Computed values

Compound & Theory & Remark & Adatom hop rate per path along the second-easiest diffusion direction at 25 °C [s⁻¹] & Adatom hop rate per path along the second-easiest diffusion direction at 100 °C [s⁻¹] & Adatom hop rate per path along the second-easiest diffusion direction at 250 °C [s⁻¹] & Adatom hop rate per path along the second-easiest diffusion direction at 400 °C [s⁻¹] \\
\hline
one adsorbed zinc atom on a dimerized Ge(100)-(2×1) surface whose dimer atoms each carry a single hydrogen atom & transition-state theory on r²SCAN+rVV10 & this method missed its lab check on barriers & 1.4e+09 & 7.1e+09 & 4.5e+10 & 1.3e+11 \\
a single F adatom on bare InP(110) & transition-state theory on HSE06//r²SCAN+rVV10 with r²SCAN+rVV10's prefactor & the same calculation in r2SCAN+rVV10 missed its lab check on barriers & 0.00017 & 0.31 & 1700 & 190000 \\
a single Cl adatom on bare wurtzite ZnO(10-10) & transition-state theory on PBEsol with r²SCAN+rVV10's prefactor & the same calculation in r2SCAN+rVV10 missed its lab check on barriers & 2.2e-07 & 0.0020 & 70 & 23000 \\
a single N adatom on Mo(211) & transition-state theory on PBEsol with r²SCAN+rVV10's prefactor & the same calculation in r2SCAN+rVV10 missed its lab check on barriers & 2e-06 & 0.011 & 210 & 50000 \\
single silver atom on the (110) face of iridium & transition-state theory on r²SCAN+rVV10 with PBEsol's prefactor & this method missed its lab check on barriers; the program warned about an electronic state; the slab's magnetism may be an artefact & 0.00012 & 0.23 & 1300 & 160000 \\
a single Ag adatom on hydroxylated α-Al2O3(0001), with 15.3 bridging OH per nm² & transition-state theory on PBEsol with r²SCAN+rVV10's prefactor & the same calculation in r2SCAN+rVV10 missed its lab check on barriers & 4.6e+06 & 5.9e+07 & 1.1e+09 & 5.5e+09 \\